Ba2MgP2 (space group Ibam), electrons / HSE06 + spin-orbit coupling / Seebeck coefficient S at T = 600 K and doping concentration 1e+18 cm⁻³ -479 μV/K / Seebeck coefficient S at T = 600 K and doping concentration 1e+19 cm⁻³ -284 μV/K / Seebeck coefficient S at T = 600 K and doping concentration 1e+20 cm⁻³ -121 μV/K / Seebeck coefficient S at T = 600 K and doping concentration 1e+21 cm⁻³ -72 μV/K